DFT results

r2SCAN meta-GGA predicts that a (40-1)-oriented surface of monoclinic Pd5Tl3 (space group C2/c) has a surface formation energy of 1.02 J/m^2.
r²SCAN+rVV10 predicts that rhombohedral LiScS2 (space group R-3m) has a crystal density of 2.72 g/cm3, an energy relative to competing phases of -90 meV atom⁻¹ and a cohesive energy Ec of 5.04 eV/atom.